When Ca2PbAlF9 [P-1] is calculated with r2SCAN meta-GGA, the shear modulus G is 32 GPa and the Young modulus is 82 GPa.